Calculated properties

DFT-LDA predicts that a (110)-oriented slab of ZrPd₂In (about 7 Å thick, with Pb for the outermost In) (remark: doubtful) has an electronic density of states near the Fermi level (within about 0.2 eV) of 0.585 states/eV per atom. v2-sregTM gives a (010) film of IrTe5 (about 8 Å thick) an electronic density of states near the Fermi level (within about 0.2 eV) of 0.596 states/eV per atom. HSE gives the (110) surface of Nb3W4Mo (space group P4mm) (11.2 Å film) an electronic density of states near the Fermi level (within about 0.2 eV) of 0.575 states/eV per atom. vdW-DF-cx gives the (110) surface of MgZrCo (space group Cmcm) (12.4 Å film) an electronic density of states near the Fermi level (within about 0.2 eV) of 0.836 states/eV per atom. r²SCAN predicts that a (101̄0)-oriented slab of Y₃PTe₂ (about 11 Å thick (on the ordered crystal's own axes), with Se for the outermost Te) has an electronic density of states near the Fermi level (within about 0.2 eV) of 0.490 states/eV per atom. HSE gives the (010) surface of Sc₃CoCu₂ (space group Cmmm) (13.4 Å film) an electronic density of states near the Fermi level (within about 0.2 eV) of 0.491 states/eV per atom. r²SCAN gives the (010) surface of TaW₂Mo (space group Imm2) (9.0 Å film) (remark: doubtful) an electronic density of states near the Fermi level (within about 0.2 eV) of 0.582 states/eV per atom. HSE predicts that the (100) surface of SrAu₂ZnSn (space group I4̄m2) (6.6 Å film) (remark: doubtful) has an electronic density of states near the Fermi level (within about 0.2 eV) of 0.399 states/eV per atom.